Computed values

crystal, space group, method, result
BeB2H2, P-3m1, PBE, magnetization M 0.00 μB per atom
PdTeCl, Pmmn, r2SCAN, r2SCAN-calculated ε_inf 11.40
Li7Y3Ag2P6, P31m, r2SCAN+rVV10, formation energy -1.03 eV/atom
TlNiCl3, Pm-3m, r2SCAN+rVV10, formation energy -1.14 eV/atom